First-principles data

According to RPBE//rev-vdW-DF2, CH3C(CH2)C(CH2)(CH3)O on Ru(0001) (remark: the same calculation in rev-vdW-DF2 missed its lab check) has a formation energy E_f with respect to gaseous CH4, H2O and H2 of 6.81 eV. At the r2SCAN level, the 3C polytype of SiC (F-43m) in which phosphorus substitutes for 0.926% of the carbon atoms (4.5×10²⁰ dopants per cm³) (periodically repeated neutral dopants, lattice constants fixed at the undoped r2SCAN values, no SOC) (remark: not checked against measurements) shows a n/N_D of 1. At the ωB97M-V//ωB97X-D3(BJ) level, the gas-phase dissociation ZrCpF⁺ → ZrF + Cp⁺ (remark: not checked against measurements; a ground state's spin is unsure) shows a dissociation energy (T = 0 K) of 6.94 eV. According to optB88-vdW//rev-vdW-DF2, the surface dissociation step Ti(NH2)F4* + * → Ti(NH)F4* + H* on N/Ti-terminated TiN(100) (remark: this method puts whole depositions too far uphill) has a ΔE_rxn (species adsorbed separately) of 0.75 eV. According to ωB97M-V//ωB97X-D3(BJ), gaseous HOCl (name: hypochlorous acid) has a change in cation energy upon geometry optimization from the neutral structure of -0.22 eV. At the transition-state theory on r2SCAN+rVV10 level, the etch step *ReF + *F → ReF2(g) (the Re is an adatom, and takes F from the terrace) on Re(0001) bearing 3.8 terrace F per nm² (1.05 nm² slab cell) (remark: not checked against measurements; the products lie above the transition state) shows a log10(k [s⁻¹]) of the activated step at 25 °C of 1.6, a log10(k [s⁻¹]) of the activated step at 250 °C of 6.5 and a log10(k [s⁻¹]) of the activated step at 600 °C of 9.1. At the r2SCAN+rVV10 level, wurtzite Al0.67Sc0.33N with Ga on 8.33% of the cation sites ((0001) film at -2% biaxial strain, one quasi-random Al28Sc16Ga4N48 cell, uniform polarization reversal through the layered hexagonal structure) shows an average volume per cation in the transition-state structure of 20.57 Å³, an axial ratio c/a of the saddle-point configuration of 1.449 and a calculated band-gap energy (at the transition state) of 1.97 eV. According to r2SCAN on r2SCAN+rVV10 geometries, a Zr atom (in a molecule with no bond to the surface; bonded to 3 N and 5 C) of intact adsorbed ZrCp(NMe2)3 on am-SiO2 with a surface OH concentration of 4.1 per nm² (at a coverage of 0.69/nm²) (remark: one small patch, and a learned potential made the glass; the surface is metastable, as it has a lower form; at best metastable, as a reacted form is lower) has a Bader effective charge of zirconium in the ground state of 2.27 e, a Bader charge on core-ionised Zr, counting the hole's positive charge of 2.14 e and a screening electrons gained by the adsorbate with the core hole (Bader count, which overstates charge transfer) of 0.08. At the HSE06 level, monoclinic (P21/c) HfO2 with Gd on 6.25% of the cation sites, Sc on 6.25% of the cation sites and compensating vacancies on 3.12% of the O sites (stress-free, one quasi-random Hf28Gd2Sc2O62 cell) (remark: not checked against measurements; 4f levels left out) shows a calculated band-gap energy (counting any defect levels) of 5.49 eV. At the harmonic transition-state theory on r2SCAN+rVV10//rev-vdW-DF2 level, CH2C* → CHC* + H* on Ir(111) precovered with 3.9 I/nm² (slab cell with a surface area of 1.03 nm²) (remark: the same calculation in rev-vdW-DF2 missed its lab check on clean surfaces' barriers) shows a log10 k_fwd (s⁻¹) at 200 °C of -1.8, a log10 k_fwd (s⁻¹) at 300 °C of 0.9, a log10 k_fwd (s⁻¹) at 400 °C of 2.8 and a common logarithm of the rate constant of the back reaction in s⁻¹ per site, at 300 °C and unit coverages of 6.5. At the PBEsol ΔSCF on r2SCAN+rVV10 geometries level, an F atom (in C2HF3O2; bonded to C; one of 3 alike) of reacted CF3COOH (inserted into a surface Si-Si bond) on Cl/Si(100)-(2×1) (1 ML, one Cl per dimer atom) (at a coverage of 0.85/nm²) (remark: other products may be lower) shows a F 1s binding energy (referenced to the vacuum level of the adsorbate-free surface, calibrated to one measured line) of 693.07 eV. At the r2SCAN+rVV10 level, the band of the C-C stretch of CH bonded to two C and Hf (mixed with the skeletal bend at Hf bonded to five C and three N; the lower in wavenumber of 2 such; one mode per cell) at the reacting site after the step N-H* + HfCp(NMe2)3 → N-Hf(C5H5)(NMe2)2* + HNMe2 on (0001) surface of β-Si3N4 bearing 6.0 NH2 and 6.0 NH per square nanometer (1.5 nm² per periodic cell) (remark: the product may have lower forms) shows an average length of the stretching bonds of 1.415 Å, a longitudinal Cartesian force constant between the bonded atoms of 29.2 eV/Å² and a share of the assigned vibration in the band of 63 %. According to ωB97M-V//r2SCAN+rVV10, the reaction O-[C5H13O2Si]* + Hf(OtBu)4 → O-Hf(OtBu)3* + [C5H13O2Si]OtBu* (Hf(OtBu)4 = tetrakis(tert-butoxo)hafnium) at a full inhibitor layer of trimethoxy(propyl)silane (bound by Si(nPr)(OMe)3 + H* → SiC5H13O2* + CH4O; 2.5 per nm²) on amorphous HfO2 film surface with an areal OH density of 6.7/nm² (in-plane cell area 1.19 nm²) (remark: not checked against measurements; one patch of a glass that a learned potential made; other bonds change too) has a reaction energy to the adsorbed products, relative to the separated reactants of 0.54 eV. At the HSE06 on r2SCAN geometries level, an O atom (bonded to 1 Ga and 2 Zn; 2.74 Å from the defect) at interstitial H (charge -1; as H on metal; nearest metals Zn at 1.6 Å, Zn at 1.7 Å, Zn at 2.9 Å, In at 2.9 Å and Ga at 3.0 Å) in amorphous indium gallium zinc oxide with an atomic ratio of In:Ga:Zn = 5:1:3 (remark: such values missed their lab check; a learned potential made the glass; usually not the lowest form at this charge; the sign means little, as η is near 1) shows a C_Q (e²qQ/h) of ¹⁷O of -4.84 MHz. According to HSE06 on r2SCAN geometries, an O atom (bonded to 3 In and 1 Ga at 1.92 to 2.18 Å) in amorphous In-Ga-Zn oxide (In:Ga:Zn = 3:2:1) (defect-free, quenched sample 1) (remark: such values missed their lab check; a learned potential made the glass) has a C_Q (e²qQ/h) of ¹⁷O of 2.31 MHz. At the r2SCAN level, C_i in alpha-Al2O3 (most stable configuration on the diffusion path) (remark: not checked against measurements) shows a V_rel (q = -2, E_F = VBM) of 15.1 Å³ and a relaxation volume at charge -2, Fermi level at the bottom of the conduction band of -0.8 Å³. According to r2SCAN, a free-standing 1 nm diameter [110] nanowire of CoSi in P213 (46 atoms per repeat, as Co23Si23, 300 K, current along the wire) (remark: not checked against measurements; magnetic here, unlike the bulk, perhaps spuriously) has a ballistic conductance G_b of 1.43 G₀, a ballistic conductance per unit cross-sectional area of 0.142 ×10¹⁵ S/m², an area-normalized ballistic conductance relative to bulk of 2.16, a CRTA conductivity divided by the bulk value at identical τ of 1.42 and a majority-spin ballistic conductance fraction G_maj/(G_maj + G_min) of 46 %. At the PBEsol on r2SCAN geometries level, an extra Mo atom in amorphous GeO2 (mean over cells' lowest sites) (remark: not checked against measurements; a learned potential made the glass) shows an E(+3/+2) - E_VBM of 1.03 eV, an E(+2/+1) - E_VBM of 1.53 eV and an E(+1/0) - E_VBM of 2.96 eV. According to optB86b-vdW, a 4-layer stack of WS2 in AbA CaC BcB CbC stacking (sites lettered from the bottom, anions in capitals) (remark: not checked against measurements) has an a (fixed at the monolayer value) of 3.168 Å, an interlayer binding energy per unit area per interface of 25.16 meV/Å², an electrostatic potential of the top vacuum region relative to the bottom one of 115.4 mV and a vertical 2D polarization (up is positive) of 1.022 pC/m. According to r2SCAN+rVV10 on rescaled rev-vdW-DF2 geometries, Sb in place of one Al atom in the top plane of the Al-terminated Al3Ta(110) surface (remark: the same calculation in rev-vdW-DF2 missed its lab check on pure metals) has an E_form(Sb_Al) with respect to SbH3(g) − 3/2 H2(g) and solid Al of -1.75 eV and a segregation energy relative to the equivalent site 5.3 Å below the surface (negative if this site is favored) of -1.88 eV. According to r2SCAN+rVV10, an isolated slab of 5 cation layers cleaved from bulk rutile TiO2 (P42/mnm) along the (101) plane (nothing adsorbed on either face) (remark: the same calculation in HSE06 missed its lab check; the k-mesh can miss a band edge) has an ionisation potential from the bulk valence band maximum averaged over the two faces of 6.79 eV. At the r2SCAN+rVV10 level, the reaction Si-C + H2 → Si-H + H-C of one molecule with one Si-C bond in amorphous SiBCN with 8% H (modelled as Si28B24N54C8H10) (at one 1.9 Å bond picked as typical, with the attacked Si bonded to 2 N and 2 C, and the leaving C to 2 B and 2 Si at angles of 95°, 115° and 130° to the bond) (remark: this method missed its lab check on reaction energies; the glass is a bond-switching model; this glass's gap and easiest reactions may be those of defects) shows a reaction Gibbs energy at 25 °C and 1 bar partial pressure of each gas of 2.03 eV, a reaction Gibbs energy at 400 °C and 1 bar partial pressure of each gas of 2.55 eV and a reaction Gibbs energy at 900 °C and 1 bar partial pressure of each gas of 3.26 eV. At the r2SCAN with half a core hole level, an O atom (of a hydroxyl; neighbours In at 2.29 Å (which has 6 O), In at 2.34 Å (6 O), In at 2.43 Å (6 O); H at 0.974 Å; 0.97 Å from the defect) at interstitial H (charge +1; as a hydroxyl; nearest metals In at 2.6 Å, In at 2.7 Å, In at 2.7 Å, Ga at 2.9 Å and In at 3.0 Å) in amorphous In-Ga-Zn oxide (In:Ga:Zn = 10:1:1) (1 eV broadening, energy scale calibrated to ZnO's measured peak) (remark: not checked against measurements; a learned potential made the glass) shows an absolute height of the 1st of 2 peaks in the oxygen K-edge absorption spectrum of 1.31 Mb and a peak absorption cross section at the oxygen K edge (2nd peak out of 2) of 0.48 Mb. According to r2SCAN+SOC + a Boltzmann size-effect model, cubic RhSi in No. 198 (orientation-averaged, single crystal, diffuse surface scattering (p = 0)) (remark: not checked against measurements; its bulk resistivity comes from a calculation that missed its lab check; leaves out conduction by topological surface states) has a ρ(295 K) of a square wire, w = h = 5 nm of 229 μΩ cm, a ρ(295 K) of a square wire, w = h = 10 nm of 149 μΩ cm, a ρ(295 K) of a square wire, w = h = 20 nm of 107 μΩ cm and a ρ(295 K) of a square wire, w = h = 50 nm of 81.2 μΩ cm. According to TASK on r2SCAN geometries, SiGe (F-43m) with N replacing 1.56% of the Ge atoms (3.7×10²⁰ cm⁻³) (ordered alloy phase, neutral dopant superlattice, r2SCAN cell parameters of the undoped host, 3m symmetry at the dopant, SOC excluded) (remark: not checked against measurements) has a change in VBM energy due to doping, with the host atom cores as reference of -0.024 eV, a spectral weight P_Km(k) of the valence band edge state of 94 %, a projection of the VBM state onto N of 0.7 % and a valence band edge spin splitting (minority minus majority) of -0.011 eV. At the ωB97M-V//ωB97X-D3(BJ) level, the gas-phase proton-transfer reaction NbCl5 + N2H4 → Nb(NH2NH)Cl4 + HCl (remark: this method missed its lab check on activation energies) shows a ΔH_TS (298 K, singlet, step 1 of 2, vs. separated reactants) of -21.6 kJ mol⁻¹. According to RPBE, substitutional Cl on Ni sites at the NiAl(110)/O-terminated α-quartz SiO2(0001) coincidence interface (solute coverage 1 atom per 1.74 nm², 15:8 coincidence cell, 30° rotation, SiO2 strained 2.9% and 0.8%) (remark: the same calculation in r2SCAN missed its lab check; an idealized interface, with no sites tried inside the SiO2; the partner has distorted; a lower, rearranged form isn't counted; the conductor would break within itself first; the fracture surfaces are metastable; the bare oxygen-rich face may have a lower form) has a change in Griffith work of interfacial separation per solute atom (Rice-Wang, negative if embrittling), solute on the NiAl fracture surface of -0.53 eV. According to scalar-relativistic r2SCAN, an isolated pair of neutral Si and Re atoms (lowest electronic state found, spin-unrestricted) has a ⟨S²⟩ at 1.2 Å of 0.87, a ⟨S²⟩ at 1.3 Å of 3.77, a ⟨S²⟩ at 1.4 Å of 3.77, a ⟨S²⟩ at 1.5 Å of 3.78, a ⟨S²⟩ at 1.6 Å of 3.78 and a ⟨S²⟩ at 1.8 Å of 3.79. According to ωB97M-V//ωB97X-D3(BJ), the gas-phase dissociative electron attachment e⁻ + BH(NEt2) → BH⁻ + NEt2 (remark: not checked against measurements) has a 0 K thermochemical threshold energy of 4.38 eV. At the r2SCAN+rVV10//rev-vdW-DF2 level, the surface dissociation step CH2NH* + * → CHNH* + H* on Co/Si-terminated CoSi2(110) (remark: not checked against measurements) shows a ΔE_rxn (species adsorbed separately) of 0.15 eV. At the transition-state theory on optB88-vdW//r2SCAN+rVV10 level, HfCl4 adsorbed on a full inhibitor layer of butanethiol (bound by BuSH + OH* → C4H9S* + H2O; 5.2 per nm²) on amorphous InGaZnO4 film surface with an areal OH density of 6.9/nm² (lateral cell area 1.16 nm², under 10 Pa of gas) (remark: not checked against measurements; one patch of a glass that a learned potential made; the slab has a lower form; with estimated vibrations) shows a common logarithm of the fraction of sites occupied by the intact molecule at equilibrium at 250 °C, disregarding reactions of -10.1. According to PBEsol ΔSCF on HSE06 geometries, a Ga atom (bonded to 4 N at 1.92 to 1.95 Å; 3.8 Å from the defect's centre; 4.2 Å into the GaN from the interface at the N face (000-1) of GaN) at interstitial H (charge -1; 5.5 Å into the GaN from the interface at the Ga face (0001) of GaN) in a stack of commensurately strained Al0.25Ga0.75N on (0001) GaN (remark: atoms' shifts narrowly missed their lab check; one small model of the interface; the alloy is an ordered stand-in) has a Ga 2p core-level shift (CLS) referenced to the same atom in the defect-free cell of -0.42 eV, a ΔE_B^initial(Ga 2p) vs. the same atom without the defect of -0.41 eV and a core-hole screening contribution to the Ga 2p shift with respect to the same atom in the absence of the defect of -0.01 eV.